Experimentally, MnSe2 (P-3m1) has a saturation moment per atom of 1.3 μB (monolayer, film, approximate, MBE-grown on GaSe-seeded GaAs). We ran r2SCAN+rVV10 on MnSe2 (R-3m) and found that its magnetic moment is 1.00 μB per atom.
When Y5Zn2Te (I4/mcm) is calculated with r2SCAN, the magnetic moment is 0.16 μB per atom.
When Ru2Nb3 (P4/mmm) is calculated with r2SCAN, the magnetic moment is 0.00 μB per atom.
When PuYCsBr6 (P-31c) is calculated with r2SCAN+U, the magnetic moment is 0.67 μB per atom.
We ran r2SCAN on AlFeLa2 (Cm) and found that its magnetic moment is 0.33 μB per atom.
When LiCuP3O9 (P212121) is calculated with r2SCAN, the magnetic moment is 0.00 μB per atom.
We ran r2SCAN+U on VMnLiF6 (P321) and found that its magnetic moment is 0.33 μB per atom.
When Hf2MoO6 (P-1) is calculated with r2SCAN+U, the magnetic moment is 0.22 μB per atom.
When Am2Gd3O10 (C2/m) is calculated with r2SCAN, the magnetic moment is 1.87 μB per atom.
When Pd6Ni2Co (Fmmm) is calculated with r2SCAN, the magnetic moment is 0.67 μB per atom.
We ran r2SCAN on SrLaPd (C2/m) and found that its magnetic moment is 0.00 μB per atom.
When TcMnO4Cl (C2/m) is calculated with r2SCAN+U, the magnetic moment is 0.00 μB per atom.
When SrCa2Ga (Cmcm) is calculated with r2SCAN, the magnetic moment is 0.23 μB per atom.
We ran r2SCAN on TlPaNpO6 (Imma) and found that its magnetic moment is 0.00 μB per atom.
When Ni5SrP2 (Immm) is calculated with r2SCAN, the magnetic moment is 0.05 μB per atom.
We ran r2SCAN+U on Cu2NiV3(PO4)6 (P1) and found that its magnetic moment is 0.08 μB per atom.
We ran r2SCAN+rVV10 on In4MnCaSe8 (R3m) and found that its magnetic moment is 0.00 μB per atom.
When NiFe2W (I-4m2) is calculated with r2SCAN, the magnetic moment is 0.83 μB per atom.
When Os4Sr11O24 (I41/a) is calculated with r2SCAN, the magnetic moment is 0.00 μB per atom.
We ran r2SCAN+U on UCu2LiCl8 (P-1) and found that its magnetic moment is 0.08 μB per atom.
We ran r2SCAN+U+rVV10 on Cs2GaTiBr6 (Immm) and found that its magnetic moment is 0.00 μB per atom.
We ran r2SCAN on CaFe3Ge2 (P63/mmc) and found that its magnetic moment is 1.17 μB per atom.
We ran r2SCAN on Pt5Mn3 (Cmmm) and found that its magnetic moment is 0.54 μB per atom.
We ran r2SCAN+U on MnMg30BiO32 (P4/mmm) and found that its magnetic moment is 0.00 μB per atom.
When PdCo2Zr3 (P4/mmm) is calculated with r2SCAN, the magnetic moment is 0.00 μB per atom.
When AgSeO4 (C2/c) is calculated with r2SCAN, the magnetic moment is 0.17 μB per atom.
Measurements on MnAlGe (Cu2Sb type, P4/nmm) find a saturation moment per atom of 0.567 μB. When manganese aluminum germanide (Cm) is calculated with r2SCAN, the magnetic moment is 0.00 μB per atom.
We ran r2SCAN on Pd6FeY (P4/mmm) and found that its magnetic moment is 0.55 μB per atom.
We ran r2SCAN+U+rVV10 on VInCs2I6 (C2/m) and found that its magnetic moment is 0.00 μB per atom.
We ran r2SCAN on Pa2EuBa3O9 (C2) and found that its magnetic moment is 0.47 μB per atom.
When CuNiGaF6 (P-31c) is calculated with r2SCAN+U, the magnetic moment is 0.00 μB per atom.
We ran r2SCAN+U on Bi2ZnVO6 (P4mm) and found that its magnetic moment is 0.00 μB per atom.